First-principles data

According to r2SCAN+rVV10, Sc3Co2Ge3 (space group Cmcm) has a formation energy per atom of -0.7 eV per atom. At the r²SCAN level, Hf2GeSb3 (space group P-4m2) shows an atomic volume of 22 Å3/atom. At the r²SCAN level, Zr3TaN2 (space group R-3m, No. 166) shows an atomic volume of 15 Å3/atom. At the a photodiode's simulation (drift-diffusion, with HSE06's gap and AMSET on r2SCAN's bands) level, Pb2MgUO6 (space group P21/c) shows a photodiode cut-off frequency of 0.79 GHz, a product of 3 dB bandwidth and QE of 0.79 GHz, a J_sat of 330.4 A/cm² and a QE (λ = 193 nm) of 100 %. According to r2SCAN+U, CuMg(SO4)2 (space group P2_1/c, No. 14) has a formation energy per atom of -1.8 eV per atom. At the r2SCAN+rVV10 level, the (10-12) surface of Hf3Se2 (space group P63/mmc) shows a γ_surf of 1.9 J m⁻². At the r²SCAN level, Tb4Fe29Si5 (space group C2/m, No. 12) shows an atomic volume of 13 Å3/atom. According to r²SCAN, CdSiN2 (space group I-42d) has a formation energy per atom of -0.7 eV per atom. According to HSE06, Ag2SiTe2Se (space group Cmc21) has a calculated minimum direct band gap of 1.42 eV. At the r²SCAN level, the (112) YCuAs2 surface (space group P4/nmm, No. 129) shows a γ_surf of 1.0 J m⁻². At the r2SCAN+rVV10 level, Ba3MgTl (space group Cmcm, No. 63) shows a majority-minus-minority spin polarisation of the current of 0.00 %, an rms electron velocity at the Fermi level of 4.00 10⁵ m/s, a minimum plasma energy ħω_p over all directions of 1.19 eV, a resistivity–MFP product of 35.5 10⁻¹⁶ Ω m², a (ρλ)_min (best transport axis) of 24.5 10⁻¹⁶ Ω m² and a ρλ along the worst axis of 142.8 10⁻¹⁶ Ω m². According to an independent-particle absorption spectrum (r2SCAN, shifted to HSE06's gap), CuInTeS (space group I212121) has a calculated offset of the absorption edge above Eg of 0.03 eV, a Δn at 589 nm of 0.158 and a refractive index at 589 nm of 3.29. According to HSEsol, ZnAlPS (space group R3m, No. 160) has a calculated minimum direct band gap of 3.03 eV, a volumetric mass density of 3.27 g/cc and an energy relative to competing phases of -5 meV atom⁻¹. At the HSE06 level, In5SnSb3Te (space group P1, No. 1) (remark: k-mesh untested) shows a lattice thermal conductivity along the a axis at 300 K from the Boltzmann transport equation with HSE06 of 5.89 W/m-K, a lattice thermal conductivity κb at 300 K from HSE06 BTE calculations of 5.95 W/m-K, a κL,c (300 K, BTE, HSE06) of 5.94 W/m-K, an average lattice thermal conductivity without isotope scattering at 300 K from the Boltzmann transport equation using HSE06 of 5.97 W/m-K and a HSE06 BTE lattice thermal conductivity κL in the best-conducting direction at 300 K of 6.03 W/m-K. According to r²SCAN, MgHgSi2P4 (space group I-4) has a r2SCAN-BTE phonon thermal conductivity at 300 K, maximised over all directions of 7.29 W/m-K. According to HSE06 with spin-orbit coupling where it matters, averaged at 300 K, over all directions, chalcopyrite BeGeP2 (carriers: holes) has a ⟨mh*⟩ (HSE06) of 0.44 m_0. At the r²SCAN level, ZrTi3In2N2 (space group P3m1, No. 156) shows a magnetization M of 0.0 μ_B/atom. According to r2SCAN+rVV10, the (210) surface of LiCa3Te4 (space group Pm-3m) has a γ_surf of 0.5 J m⁻². At the HSE06 level, Ca4Sb2O9 (space group P-3c1, No. 165) shows a calculated energy gap of 5.0 eV. According to AMSET without the carriers' screening of phonons (r2SCAN's bands fitted to HSE06's, with spin-orbit coupling), CaBi4O9 (space group P2/c, No. 13) has a POP share of the total electron scattering rate at 900 K (pure crystal) of 98 %, an n-type power factor anisotropy at 900 K (AMSET, best-axis peak over worst-axis value at the same doping) of 1.7, a peak n-type thermoelectric power factor S²σ at 900 K along the most favorable axis, from AMSET of 2.3 μW/(cm K²), a σ (AMSET, ne = 10¹⁹ cm⁻³, T = 900 K) of 2 S/cm and an electron mobility at n = 10¹⁹ cm⁻³ and 900 K (AMSET) of 1 cm²/(V s). According to r²SCAN, Nb3SiN (space group Cmcm) has a formation energy per atom of -0.9 eV per atom. At the r2SCAN+rVV10 level, CsNd3Se4 (space group P6_3/mmc, No. 194) shows a difference in reflectivity between polarization directions at a wavelength of 633 nm of 62 points and an a* − b* of 39.6. According to G₀W₀@r2SCAN, before the exciton, Hg2ZnS3 (space group Cmc2_1, No. 36) has a calculated fundamental gap from G0W0 without electron–hole interaction of 1.27 eV. At the HSE06 level, La3ZnRhS7 (space group P6_3, No. 173) shows a calculated energy gap of 1.9 eV. At the r²SCAN level, LaNi4In6 (space group I-42m, No. 121) shows a phonon contribution to the resistivity at T = 300 K along the best-conducting axis of 50.17 micro-ohm cm. According to r2SCANh, Tl2MoO4 (space group C2) (remark: without LO-TO splitting) has a highest phonon wavenumber at q = 0 (without LO–TO splitting) of 918 cm-1. At the r²SCAN level, the (120) surface of TiV2Mo3B4 (space group Amm2) shows a γ_surf of 3.6 J m⁻². According to r2SCAN+rVV10, LaPdIn (space group P-62m, No. 189) has a modulus of rigidity of 24 GPa and a Young's modulus of 66 GPa. According to r²SCAN, the (012) NiRhB surface (space group Pnma, No. 62) (no spin) has a work function of 4.8 eV. At the r2SCAN+U level, Gd3FeO6 (space group Cmc21) shows a Λ50 (r2SCAN+U phonon BTE, 300 K) of 60.2 nm and a four-phonon scattering fraction for heat-carrying modes at 300 K from the Boltzmann transport equation with r2SCAN+U of 5.0 %. According to r²SCAN, Ca3Zn8Al3 (space group Immm, No. 71) has a magnetization M of 0.0 μ_B/atom. According to r²SCAN, the (21-30) wurtzite LiCl surface has a γ_surf of 0.3 J m⁻².